Simulation summary

Within r2SCAN+rVV10, the etch step (*O)3SiF + CHF3(g) → (*O)2SiF2 + *OCHF2 (CHF3 breaking the Si-O back bond) on amorphous SiO₂ with a surface F coverage of 4.1 nm⁻² (1.45 nm² slab cell, reaction at the Si with starting bonds of 1.56 Å to F and 1.61, 1.62 and 1.64 Å to O, of which the 1.64 Å one is cleaved) (remark: one patch of a glass that a learned potential made; one site of one small amorphous model; the surface is metastable, as it has a lower form; charges from the smooth valence density) is found to have an overall Bader (AIM) charge on the atoms of gas-phase origin at the TS geometry of -0.05 e and a total Bader charge Q of the gas-derived atoms in the adsorbed-product structure of -0.25 e. The etch step (*N)2Si(OH)2 + HF(g) → (*N)SiF(OH)2 + *NH (HF breaking the Si-N back bond; once the site has reacted with 1 H2O; the site also has a dative bond to *NH2) on β-Si3N4(0001) with 6.0 NH2 and 6.0 NH per nm² (1.50 nm² cell) was studied in r2SCAN+rVV10 (remark: charges from the smooth valence density), where its overall Bader (AIM) charge on the atoms of gas-phase origin at the TS geometry equals -0.19 e.